dimerized Si(100) (2×1) fully covered by OH/H pairs, one per dimer, with the OH groups in line along one side of the row, surface Si atom (bonded to O and 2 Si, and to O of the adsorbate; 1.4 Å below the adsorbate-free surface's top heavy atom) beside reacted MeCHO (inserted into a surface Si-Si bond), coverage = 0.85/nm2 | PBEsol ΔSCF on r2SCAN+rVV10 geometries (remark: other products may be lower) | core-level Si 2p3/2 binding energy (from the vacuum level of the adsorbate-free surface, calibrated to one measured line) 105.17 eV | core-level Si 2p3/2 binding-energy shift (relative to the substrate's own line) 1.46 eV